First-principles data

When the O primary knock-on atom (PKA) in Si2N2O (single 10.9 eV recoil event, 200-atom sinoite supercell with a > b > c at 0 K, struck atom 2-fold coordinated by Si, momentum along [-0.25 0.08 -1], at 75° to the direction of a bonded atom, initial line of flight passing 0.5 Å from the Si atom 4.8 Å ahead) is calculated with r2SCAN molecular dynamics, the time of the highest potential energy is 54.5 fs, the distance of the struck atom from its site (at the highest potential energy) is 2.55 Å, the closest N-N approach in the cell is 2.63 Å, the closest N-O approach in the cell is 1.38 Å, the closest N-Si approach in the cell is 1.65 Å and the closest O-O approach in the cell is 2.25 Å.